DFT results

PBE predicts that ZrTiSe4 [Cmmm] has a theoretical bandgap energy of 0.0 eV. LDA predicts that tetragonal SrNi2Ge2 [No. 139] (+2% [001] uniaxial strain) has a cell volume per atom of 17 Å³/atom.